crystal	symmetry	system	theory	remark	result
tetragonal Al2Fe3Ga	P4/mmm	-	DFT (LDA)	-	elastic constant C44 157.0 GPa; largest spin moment on one atom 0.706 μB; orbital moment of the most magnetic element 0.037 μB; Poisson's ratio (Hill average) 0.269; longitudinal speed of sound in a polycrystal 7.050 km/s; transverse speed of sound in a polycrystal 3.961 km/s
rhombohedral Al4MoPt2	R-3m	on the lattice of CrPt2Al4	MACE-MPA-0 (machine-learned potential)	-	elastic constant C44 85.36 GPa; Poisson's ratio (Hill average) 0.301; longitudinal speed of sound in a polycrystal 5.757 km/s; transverse speed of sound in a polycrystal 3.070 km/s; elastic Debye temperature 409.9 K
tetragonal Al4Ge2PdSc2	I4/mmm	-	PET-OMat-S (machine-learned potential)	-	elastic constant C44 36.92 GPa; Poisson's ratio (Hill average) 0.306; longitudinal speed of sound in a polycrystal 5.586 km/s; transverse speed of sound in a polycrystal 2.954 km/s; elastic Debye temperature 373.9 K
ScBi2O4Cl	P4/mmm	-	SevenNet-l3i5 (machine-learned potential)	-	elastic constant C44 16.73 GPa; Poisson's ratio (Hill average) 0.302; longitudinal speed of sound in a polycrystal 4.111 km/s; transverse speed of sound in a polycrystal 2.189 km/s; elastic Debye temperature 286.9 K
rhombohedral C5HfMoTi3	R3m	-	PET-OMat-S (machine-learned potential)	-	elastic constant C44 187.6 GPa; Poisson's ratio (Hill average) 0.226; longitudinal speed of sound in a polycrystal 8.189 km/s; transverse speed of sound in a polycrystal 4.872 km/s; elastic Debye temperature 729.4 K
HgIn4Sb4Te	R3m	-	PET-OMat-S (machine-learned potential)	-	elastic constant C44 13.87 GPa; Poisson's ratio (Hill average) 0.309; longitudinal speed of sound in a polycrystal 3.146 km/s; transverse speed of sound in a polycrystal 1.654 km/s; elastic Debye temperature 165.7 K
tetragonal Co4Mo2TaTi	P-4m2	-	PET-OMat-S (machine-learned potential)	-	elastic constant C44 81.73 GPa; Poisson's ratio (Hill average) 0.360; longitudinal speed of sound in a polycrystal 5.101 km/s; transverse speed of sound in a polycrystal 2.388 km/s; elastic Debye temperature 338.1 K
tetragonal BaCaSb	P4/nmm	-	PET-MAD-S 1.6 (machine-learned potential)	-	elastic constant C44 16.67 GPa; Poisson's ratio (Hill average) 0.246; longitudinal speed of sound in a polycrystal 3.539 km/s; transverse speed of sound in a polycrystal 2.055 km/s; elastic Debye temperature 203.6 K
KCdCO3H	P-6m2	-	SevenNet-l3i5+D3(BJ) (machine-learned potential)	-	elastic constant C44 13.27 GPa; Poisson's ratio (Hill average) 0.375; longitudinal speed of sound in a polycrystal 4.523 km/s; transverse speed of sound in a polycrystal 2.021 km/s; elastic Debye temperature 284.1 K
tetragonal Au8Fe	I4/mmm	-	MACE-MPA-0 (machine-learned potential)	-	elastic constant C44 34.80 GPa; Poisson's ratio (Hill average) 0.421; longitudinal speed of sound in a polycrystal 3.066 km/s; transverse speed of sound in a polycrystal 1.134 km/s; elastic Debye temperature 147.5 K
tetragonal Se2SrTe	P4mm	-	PET-OMat-S (machine-learned potential)	-	elastic constant C44 3.55 GPa; Poisson's ratio (Hill average) 0.376
MnNiSe2O8	P-3m1	-	DFT-r2SCAN	not the ground state	elastic constant C44 17.61 GPa; largest spin moment on one atom 4.526 μB; Poisson's ratio (Hill average) 0.355; longitudinal speed of sound in a polycrystal 5.645 km/s; transverse speed of sound in a polycrystal 2.673 km/s; elastic Debye temperature 383.4 K
trigonal CoNi2	P-3m1	-	EAM (force field)	-	elastic constant C44 67.43 GPa; Poisson's ratio (Hill average) 0.310; longitudinal speed of sound in a polycrystal 5.649 km/s; transverse speed of sound in a polycrystal 2.963 km/s; elastic Debye temperature 443.8 K
tetragonal Cu2ScTi	P4/mmm	-	PET-OMat-S (machine-learned potential)	-	elastic constant C44 49.38 GPa; Poisson's ratio (Hill average) 0.339; longitudinal speed of sound in a polycrystal 5.104 km/s; transverse speed of sound in a polycrystal 2.520 km/s; elastic Debye temperature 335.1 K
L12 Ir3Ta	Pm-3m	-	DFT-r2SCAN	-	elastic constant C44 273.7 GPa; Poisson's ratio (Hill average) 0.235; longitudinal speed of sound in a polycrystal 5.539 km/s; transverse speed of sound in a polycrystal 3.260 km/s; elastic Debye temperature 438.1 K
Nb3SnTe6	P6322	-	MACE-MPA-0 (machine-learned potential)	-	elastic constant C44 15.66 GPa; Poisson's ratio (Hill average) 0.245; longitudinal speed of sound in a polycrystal 3.057 km/s; transverse speed of sound in a polycrystal 1.777 km/s; elastic Debye temperature 190.8 K